DFT results

| Crystal | Symmetry | System | Method | Result |
|---|---|---|---|---|
| Zr3Ti2Al3 | P63/mcm | (11-20) surface | r2SCAN meta-GGA | surface energy 1.99 J/m² |
| MnCoB3 | Cmcm, orthorhombic | - | r2SCAN meta-GGA | bulk modulus 247 GPa |